{"compound": "Ni6PdAl", "space_group": "P4/mmm", "method": "DFT (r2SCAN)", "permittivity at 633 nm (ε1)": -12, "permittivity at 633 nm (ε2)": 21}
{"compound": "Sc8Ag", "space_group": "I4/mmm", "method": "DFT (r2SCAN)", "permittivity at 633 nm (ε1)": -1.7, "permittivity at 633 nm (ε2)": 14}
{"compound": "CaIn4SnS8", "space_group": "R3m", "method": "r²SCAN+rVV10", "permittivity at 633 nm (ε1)": 7.6, "permittivity at 633 nm (ε2)": 0.60}
{"compound": "Zr4GaSn", "space_group": "P4/mcc", "method": "DFT (r2SCAN)", "permittivity at 633 nm (ε1)": 3.8, "permittivity at 633 nm (ε2)": 17}